When Zn$_{7}$HgS$_{6}$Te$_{2}$ (space group P3m1) is calculated with Stillinger-Weber (force field) (remark: without LO-TO splitting), the highest zone-center phonon is 446 cm⁻¹.